## GaN (P6_3mc), B4 structure, stretched in the [2-1-10] direction, other stresses relaxed to a constant 2 GPa hydrostatic tension, stress and strain as increments from the hydrostatic state
DFT (r2SCAN) results
Cauchy stress at 1% tensile strain: 2.91 GPa
Cauchy stress at 2.5% tensile strain: 7.10 GPa
Cauchy stress at 5% tensile strain: 13.5 GPa
Cauchy stress at 7.5% tensile strain: 19.1 GPa
Cauchy stress at 10% tensile strain: 24.0 GPa
Cauchy stress at 12.5% tensile strain: 28.3 GPa

## a-HfO2 (6.7 OH/nm²), reaction Hf(NMe2)4 → HfC8H24N4(H)* (in which the surface's O-H bond parts, with what it took from the surface in brackets; Hf(NMe2)4 = tetrakis(dimethylamido)hafnium) at a full inhibitor layer of trichloro(propyl)silane (bound by Si(nPr)Cl3 + H* → SiC3H7Cl2* + HCl; 2.5 per nm²), lateral cell area 1.19 nm², under 10 Pa of gas
transition-state theory on HSE06-D3(BJ)//r²SCAN+rVV10 results
remark: not checked against measurements; one patch of a glass that a learned potential made; the product can fall back, so it assumes a further step that takes 1 s; with estimated vibrations
base-10 logarithm of the per-site net rate in s⁻¹ at 150 °C, assuming no competing reactions: -16.0
base-10 logarithm of the per-site net rate in s⁻¹ at 250 °C, assuming no competing reactions: -16.9
base-10 logarithm of the per-site net rate in s⁻¹ at 350 °C, assuming no competing reactions: -17.5